Simulation summary

Compound, System, Functional, Remark, Double donor level (+2/+1) above Ev [eV], Double donor level (+2/+1) below Ec [eV], Donor level (+1/0) above Ev [eV], Donor level (+1/0) below Ec [eV], Acceptor level (0/-1) above Ev [eV], Acceptor level (0/-1) below Ec [eV]
α-silicon nitride, "platinum-for-silicon substitution, substitutional on Wyckoff letter c (multiplicity 6), nitrogen coordination number 4, mean neighbour distance 1.74 Å", r2SCAN with HSE06 band edges, "spin-orbit coupling matters here, and is left out; less sure for a partly filled d or f shell; the host's gap may be too narrow", 0.58, 5.55, 1.57, 4.56, 2.67, 3.46